GGA-PBEsol run on As1 O12 Sb3 Zn6 (Pc) finished: E_form = -1.38 eV per atom
GGA-PBEsol run on MoCrAs2P2 (Cm) finished: electronic DOS in a window of about ±0.4 eV centered on the Fermi energy = 0.388 states/eV per atom, energy relative to the composition-weighted average of MoCrAs4 and MoCrP4 in their Cm forms = 15.34 meV/atom
AM05 run on Cd2ZnSSe2 (Pm) finished: calculated width of the largest electronic gap close to E_F = 0.798 eV, calculated occupied-unoccupied gap = 0.798 eV
r²SCAN run on Mn2Ni3Si (manganese nickel silicide) (P63/mmc), Zn_Si center, 1 in 6 finished: a = 4.783 Å, unit-cell edge length c = 7.321 Å, avg. dopant–NN distance (6 neighbors) = 2.379 Å, relative change in volume per atom = 0.718 %
TPSSh run on Ca2SnO4 (calcium tin oxide) (Pbam) finished: calculated band gap = 4.04 eV; vs expt.: band gap 5.05 eV
optB86b-vdW run on TiRhCuSn intermetallic (F-43m) (remark: doubtful: it includes the strain energy of another functional's geometry) finished: E_form = -0.46 eV per atom
DFT-LDA run on Zn4SSeTe2 (Pmm2), neutral Se-on-S antisite, 32-atom cell, from the pure elements (remark: doubtful: it includes the strain energy of another functional's geometry) finished: defect formation enthalpy ΔH_f = 0.31 eV
r²SCAN+D3(BJ) run on Nb9 Se5 Te1 (Fmm2) finished: E_form = -0.67 eV per atom
GGA-PBEsol run on Se1 Te1 Tl1 Y1 (11-20) surface (P-6m2), 8.4 Å film finished: electron affinity = 3.14 eV
HSE run on Cs1 Li2 Mo2 O8 Rb1 (P3) finished: atomic volume = 19.1 Å3/atom
r²SCAN+rVV10 run on Zr5AgIn4 intermetallic (P4/mmm), (1 1 0) surface plane, 8.8 Å film finished: workfunction = 3.96 eV
r²SCAN+D3(BJ)-ATM run on ordered Ta0.2Nb0.8 (0 0 1) surface (I4/m), 8.2 Å film finished: electronic DOS in a window of about ±0.2 eV centered on the Fermi energy = 0.893 states/eV per atom